| compound | case | theory | average nearest-neighbor distance ⟨dNN⟩ [Å] | slab thickness between the outermost nuclei [Å] | shortest interatomic distance [Å] |
|---|---|---|---|---|---|
| ThCr2Si2-type Co₂SmSi₂ | (101) surface, 7.2 Å film | PBEsol | 2.337 | 6.217 | 2.141 |